ωB97X-D3(BJ) gives the reactant complex of the gas-phase oxidative addition Ru(tmm)(CO)2 + CH3CH2I → Ru(C2H5)(tmm)I(CO)2 (singlet; tmm: trimethylenemethane) a relative entropy at 298 K and 1 bar (vs. separated reactants) of -173.3 J/(mol K) and a Σq_Hirshfeld (atoms of reactant 1) of -0.21 e.
rev-vdW-DF2 predicts that the reaction CO2* → CO* + O* on Al/Ni-terminated NiAl(110) precovered with 4.3 CO per nm² (surface cell area 0.94 nm²) (remark: this method missed its lab check on clean surfaces' barriers; the saddle is mainly another motion than the bond's breaking) has an energy barrier for the surface reaction from the adsorbed initial state of 0.49 eV, a reverse activation barrier from the separately adsorbed products of 1.38 eV and a transition-state destabilization relative to the clean surface, both energies referenced to the gas (positive = less stable) of -0.22 eV.
r²SCAN+rVV10 predicts that the reaction O-H* + Si3H8 → O-SiH2(SiH3)* + SiH4 on amorphous Si2N2O functionalized with NH2 at 1.7/nm², OH at 3.4/nm² and NH at 3.4/nm² (1.18 nm² supercell) (remark: one patch of a glass that a learned potential made; the slab has a lower form) has a dTS(H–Si) of the bond formed in the reaction of 2.19 angstrom, a dTS(Si–O) of the bond formed in the reaction of 1.79 angstrom, an O–H separation at the saddle point for the bond that breaks of 1.04 angstrom, a transition-state distance of the cleaved Si-Si bond of 2.82 angstrom and a minimum possible magnitude of the transition state's imaginary frequency of 348 cm⁻¹.
r2SCAN gives an extra Ni atom in hydrogenated amorphous silicon nitride (SiN:H) with 20% H (charge +2, mean over cells' lowest sites) (remark: this method missed its lab check; the glass is a bond-switching model; the guest binds to a flaw of the glass in some cells) a nearest-neighbour distance from Ni of 1.77 angstrom.
rev-vdW-DF2//r²SCAN+rVV10 predicts that the reaction MoO2Cl2 → MoO2Cl* + Cl* at a full inhibitor layer of N,N-dimethylaniline (bound by PhNMe2 → C8H10N* + ½ H2; 2.0 per nm²), less one molecule per cell, on bare Mo(110) slab (1.54 nm² supercell) (remark: not checked against measurements) has an E(adsorbed products) − E(separated reactants) of -4.57 eV.
r²SCAN on r²SCAN+rVV10 geometries predicts that a Cl atom (in ClSi; bonded to Si) of reacted SiCl4 (split into ClSi (on W) and 3 × Cl (on W)) on bare W(110) (coverage 0.88 per nm²) (remark: other products may be lower) has an atoms-in-molecules (AIM) charge on Cl in the ground state of -0.75 e, a Bader charge of Cl with the core hole (hole charge included) of -0.08 e and a number of electrons gained by the adsorbate on core-hole formation from Bader analysis, which overestimates the charge transfer of 0.88.
LDA predicts that perovskite SrTiO3 with 3 Y for Sr and 3 Al for Ti in 8 formula units (one quasi-random cell, stress-free) (remark: not checked against measurements) has an E − 0.625 E(perovskite SrTiO3) − 0.375 E(perovskite YAlO3) of 163.3 meV per formula unit.
transition-state theory on r²SCAN-D4//PBE0-D3(BJ) gives the gas-phase reaction BCl2(NiPr2) → BCl2(NHiPr) + propene (remark: not checked against measurements) a log10 of the HPL rate constant k∞ in s⁻¹ at 200 °C of -17.3, a log10 of the HPL rate constant k∞ in s⁻¹ at 300 °C of -11.7 and a log10 of the HPL rate constant k∞ in s⁻¹ at 400 °C of -7.8.
HSE06 on r²SCAN geometries gives an O atom (bonded to 2 Ga and 1 Zn; 2.91 Å from the defect) at interstitial H (charge -1; as H on metal; nearest metals Ga at 1.6 Å, Zn at 2.0 Å, Ga at 2.6 Å, Ga at 2.9 Å and Ga at 3.0 Å) in amorphous phase of In-Ga-Zn-O with 1:3:2 cation stoichiometry (remark: such values missed their lab check; a learned potential made the glass; usually not the lowest form at this charge) a nuclear quadrupole coupling constant C_Q of ¹⁷O of 6.16 MHz.
PBE0-D3(BJ)/SMD//B3LYP-D4 with 12 explicit outer waters predicts that the aqueous equilibrium [TaO(OH)4(H2O)]⁻ + Cl⁻ + H⁺ ⇌ [TaOCl(OH)3(H2O)]⁻ + H2O (remark: not checked against measurements, and ωB97M-V/SMD's mean absolute error on binding constants is 1.8 log units) has a log10(Keq) at T = 25 °C of 3.8.
r2SCAN predicts that a Zn atom (neighbours O at 1.85, 1.88 and 1.93 Å; nearest metal Zn at 2.81 Å; 2.71 Å from the defect) at interstitial H (charge +1; as a hydroxyl; nearest metals Ga at 2.4 Å, Zn at 2.6 Å, Zn at 2.7 Å, Zn at 2.8 Å and Ga at 3.2 Å) in amorphous phase of In-Ga-Zn-O with 1:3:6 cation stoichiometry (remark: not checked against measurements; a learned potential made the glass; without the cell's charged background, about 0.2 eV higher per unit of positive charge; with the core hole its sign may differ) has an initial-state Zn 1s binding energy relative to the average for zinc in the defect-free film of 0.50 eV and an initial-state Zn 1s core-level binding energy shift relative to the same atom in the defect-free structure of 0.71 eV.
LDA + Landauer transport gives cobalt at the Σ5 [001](210) symmetrical tilt grain boundary in fcc iridium (dopant on Ir site, 6.05 dopant atoms/nm²) (remark: the same calculation in r2SCAN missed its lab check on pure metals' clean boundaries; the functionals differ widely on the added resistance; what a magnetic solute adds depends strongly on the functional; may not be converged) a solute-induced increase in specific grain boundary resistance of 0.149 fΩ m², an areal resistance of 0.593 fΩ m², a R̄ of 55.1 % and a ballistic Landauer conductance per unit area of 0.9300 ×10¹⁵ S/m².